Cu-Au-Al compound Cu4Au3Al (Immm, orthorhombic)
functional: r²SCAN
shear modulus of elasticity: 44 GPa
Young's modulus: 120 GPa

TbScGe (I4/mmm)
functional: r²SCAN
shear modulus of elasticity: 53 GPa
Young's modulus: 129 GPa

ordered Hf0.25Ti0.75B2 (P6/mmm, hexagonal)
functional: r²SCAN
shear modulus of elasticity: 261.6 GPa
Young's modulus: 587 GPa

B2 FeCo
functional: r²SCAN
shear modulus of elasticity: 118 GPa
Young's modulus: 297 GPa